Simulation summary

Cr3Si4As2 [C222] was studied in PET-OMat-S (machine-learned potential), where its ΔH<sub>f</sub> equals -0.02 eV atom⁻¹. Within DFT (PBEsol), Mg<sub>2</sub>Ag<sub>3</sub>In<sub>3</sub> [P-6m2] (remark: doubtful: it includes the strain energy of another functional's geometry) is found to have a ΔH<sub>f</sub> of -0.09 eV atom⁻¹.